DFT results

With rVV10, we obtain for NbS3SeW [P3m1, #156] a D(E) averaged from about 0.2 eV below to about 0.2 eV above EF of 0.522 states/eV per atom, a Voigt–Reuss–Hill shear modulus of 29.30 GPa, an aggregate Young's modulus Y (VRH) of 74.67 GPa, a second-order elastic constant C11 of 181.7 GPa, a second-order elastic constant C12 of 52.98 GPa and a second-order elastic constant C13 of 12.29 GPa.

Calculations on Nb4SiC2P [P-6m2] with GGA-PBEsol yield a D(E) averaged from about 0.2 eV below to about 0.2 eV above EF of 0.366 states/eV per atom, a Voigt–Reuss–Hill shear modulus of 128.9 GPa, an aggregate Young's modulus Y (VRH) of 326.0 GPa, a second-order elastic constant C11 of 347.3 GPa, a second-order elastic constant C12 of 143.6 GPa and a second-order elastic constant C13 of 184.9 GPa.